Simulation summary

DFT (r2SCAN) gives Y₂PtAl₃ intermetallic (space group P6₃/mmc) a L* of 78, an a* coordinate in CIELAB color space of -6, a CIE b* of 7 and a C* of 9. r²SCAN+rVV10 predicts that Ba2Pd3AgSb4 (space group P-4m2) has a L* of 67, an a* coordinate in CIELAB color space of 18, a CIE b* of 7 and a C* of 20. DFT (r2SCAN) predicts that Pd2SnP (space group Pnma) has a L* of 83, an a* coordinate in CIELAB color space of 0.00, a CIE b* of 4 and a C* of 4. DFT (r2SCAN) predicts that platinum gallium arsenide (Pt₈Ga₂As) (space group P4/mmm) has a L* of 85, an a* coordinate in CIELAB color space of -1, a CIE b* of 1 and a C* of 1. DFT (r2SCAN) gives ScZrIrPd intermetallic (space group F-43m) a L* of 72, an a* coordinate in CIELAB color space of 9, a CIE b* of 16 and a C* of 18. DFT (r2SCAN) predicts that ThAu₂Hg intermetallic (space group Fm-3m) has a L* of 74, an a* coordinate in CIELAB color space of 16, a CIE b* of 13 and a C* of 20. DFT (r2SCAN) gives Co₂VIn intermetallic (space group P4/mmm) a L* of 79, an a* coordinate in CIELAB color space of 0.00, a CIE b* of -5 and a C* of 5. DFT (r2SCAN) predicts that CaAcRhZn intermetallic (space group Amm2) has a L* of 78, an a* coordinate in CIELAB color space of 1, a CIE b* of 0.00 and a C* of 1. DFT (r2SCAN) predicts that ZrPdGa5 (space group P4/mmm) has a L* of 81, an a* coordinate in CIELAB color space of 2, a CIE b* of 2 and a C* of 3. DFT (r2SCAN) predicts that MgAg₅Zn₄ intermetallic (space group P4/mmm) has a L* of 83, an a* coordinate in CIELAB color space of 6, a CIE b* of 2 and a C* of 6. DFT (r2SCAN) predicts that Sc3Ni4 (space group R-3) has a L* of 78, an a* coordinate in CIELAB color space of 2, a CIE b* of 2 and a C* of 3. DFT (r2SCAN) gives Ta₅CrRu₄ intermetallic (space group P4/mmm) a L* of 79, an a* coordinate in CIELAB color space of -1, a CIE b* of 0.00 and a C* of 1. DFT (r2SCAN) predicts that Y₄Pd₂Ga₅ intermetallic (space group P2/m) has a L* of 79, an a* coordinate in CIELAB color space of 0.00, a CIE b* of 6 and a C* of 6. DFT (r2SCAN) predicts that BaPdZn3 (space group Pm-3m) has a L* of 77, an a* coordinate in CIELAB color space of -7, a CIE b* of -4 and a C* of 8. r²SCAN+rVV10 gives actinium rhodium platinum bromide (Ac₄RhPtBr₂) (space group P2/m) a L* of 64, an a* coordinate in CIELAB color space of 8, a CIE b* of 4 and a C* of 9. DFT (r2SCAN) predicts that Ga₁₇Al₁₂ intermetallic (space group I-43m) has a L* of 97, an a* coordinate in CIELAB color space of 0.00, a CIE b* of 0.00 and a C* of 0.00.